## Ni3Ru5Ge2Si2 [Pm, No. 6]
DFT-LDA results
remark: doubtful: it includes the strain energy of another functional's geometry
formation energy: -0.30 eV/atom

## Ru2PtAg [P3m1]
GGA-PBEsol results
formation energy: 0.06 eV/atom

## TiO2 (titania) [Pnma, No. 62]
GGA-PBE results
formation energy: -3.04 eV/atom
expt.: TiO2 (phase not stated): formation enthalpy -939.7 kJ/mol (298.15 K)

## LiBeP [P4/nmm]
PBE+D3(BJ) results
remark: doubtful: it includes the strain energy of another functional's geometry
formation energy: -0.62 eV/atom

## MgAl3Si8 [R-3m, No. 166]
PET-OMat-S (machine-learned potential) results
formation energy: 0.19 eV/atom

## HfPtS2Te2 [Pm, No. 6], nanosheet, 1 layer
r²SCAN+rVV10 results
remark: doubtful: it includes the strain energy of another functional's geometry
formation energy: -0.77 eV/atom

## CaAgAs [P63/mmc]
r2SCAN meta-GGA results
formation energy: -0.86 eV/atom

## In2GaSc2AlN6 [Cm]
GGA-PBE results
formation energy: -0.80 eV/atom